DFT results

According to r²SCAN+rVV10, an inhibitor layer of CF3COOH (bound by CF3COOH + OH* → C2O2F3* + H2O) on amorphous HfO2 surface bearing 6.7 OH groups per nm² (simulation cell cross-section 1.19 nm²) (remark: this method missed its lab check on layers' densities and losses; one patch of a glass that a learned potential made) has a saturation density of molecules, until sites are exhausted or further molecules bind over 1.0 eV more weakly than the first of 4.2 molecules per nm². At the HSE06 on r²SCAN geometries level, a Zn atom (bonded to 4 O; 3.22 Å from the defect) at interstitial H (charge -1; as H on metal; nearest metals Ga at 1.6 Å, Zn at 1.8 Å, Ga at 2.9 Å, Ga at 3.2 Å and Zn at 3.2 Å) in Ga-Zn-O in the amorphous phase (Ga:Zn at. ratio 2:1) (remark: such values missed their lab check; a learned potential made the glass; usually not the lowest form at this charge; includes a lasting rearrangement of the glass) shows a nuclear quadrupole coupling constant C_Q of ⁶⁷Zn of 18.1 MHz. According to r²SCAN, P(Mg) in B1 magnesium oxide (charge state +1) has a d(P–O) for the 3 closest O atoms of 1.73 angstrom, a k_stretch(P–O) for the 3 nearest O atoms of 7.6 eV/Å², a distance from P to each of its 4th through 6th closest O neighbors of 2.49 angstrom and a P–O stretching force constant for the 4th to 6th nearest O atoms of 0.1 eV/Å². At the a mean-field microkinetic model on optB88-vdW//rev-vdW-DF2 (worse than guessing on published processes) level, thermal ALD of Ru on Ru(0001) from Ru(C6H6)(tmm), then O2, then NH3 (doses: 10 Pa for 2 s then 100 Pa for 10 s then 100 Pa for 10 s, with 5 s purges, tmm: trimethylenemethane) (remark: this model missed its lab check; the model has no sink for the precursor's carbon, so any that stays limits growth; no growth of Ru, with solid RuO2 favoured; that may be false, as this functional puts deposition too far uphill; the lack of growth may be false, as a ligand can't leave in the model) shows a net Ru loading per cycle at T = 100 °C of 0.00 atoms/nm². According to PBEsol on HSE06 geometries, Ta(i) in β-silicon nitride in P6_3/m, hexagonal (charge 0, spin 1/2, about S6 symmetry, nucleus: Si with 4 N at 1.74 to 1.76 Å, 2.76 Å from the atom with the most spin, mean of 6 alike) (remark: the isotropic part lacks core polarization) has a Fermi-contact hyperfine coupling a for silicon-29 of 3.50 MHz and a ²⁹Si anisotropic hyperfine parameter b (with A∥ = a + 2b) of 0.52 MHz. At the rev-vdW-DF2//r²SCAN+rVV10 level, the ligand transfer F* + TiCl4 → Cl* + TiFCl3, which hands Cl to a top Ga atom (originally bonded to 5 F) on GaF3(01-12), fivefold site (2.01 nm^2 surface supercell) (remark: not checked against measurements; the ligand ends on another atom) shows an energy of reaction between the separated reactants and the separated products of -0.44 eV and a desorption energy (E_des) of the gas-phase product of 0.26 eV. At the scalar-relativistic r²SCAN level, a pair of neutral Kr and Xe atoms in vacuum (lowest-energy state found, with respect to the isolated atoms) (remark: this method missed its lab check on noble gases' repulsion below 80 eV) shows a two-body interaction energy at 2.2 Å separation of 6.924 eV, a two-body interaction energy at 2.4 Å separation of 3.880 eV, a two-body interaction energy at 2.6 Å separation of 2.130 eV, a two-body interaction energy at 2.8 Å separation of 1.141 eV, a two-body interaction energy at 3 Å separation of 0.591 eV and a two-body interaction energy at 3.25 Å separation of 0.244 eV. According to r²SCAN+rVV10 with PBEsol's Born charges and ε∞, anatase-phase TiO2 ((001) film at +3% biaxial strain, space group P41212, the ideal anatase cell's axes a ≤ b, single domain at 0 K and fixed strain) (remark: this method missed its lab check) has a secant permittivity along the film normal between ±1 MV/cm of 39.3, an out-of-plane polarization change ΔP_⊥ under an applied field of 1 MV/cm of 3.39 μC/cm² and a stored energy density U (E = 1 MV/cm, out of plane) of 1.69 J/cm³.